First-principles data

Q: What does rev-vdW-DF2 give for hexagonal BaRh (P6₃/mmc)?
A: The magnetic moment is 0.00 μB per atom.